DFT results

formula; space group; method; real dielectric function ε1(633 nm); ε2 at 633 nm
Ca2Ir2Sn2B; C2/m; r2SCAN meta-GGA; 3.7; 14
ErWC₂; Pnma; r2SCAN meta-GGA; 6.7; 19
Mg₅PdZn₂; I4/mcm; r2SCAN meta-GGA; -29; 13
Rh₂ZrSb; P6₃/mmc; r2SCAN meta-GGA; 5.4; 13
CaMg₂PtAl₃Ge₂; Amm2; r2SCAN meta-GGA; 13; 26
Nb₃V₃Rh₂; Pmm2; r2SCAN meta-GGA; -9.8; 42
YMg₃Au₄; P4/mmm; r2SCAN meta-GGA; -18; 9.2
SrPtSb; P63/mmc; r2SCAN+rVV10; -4.9; 7.2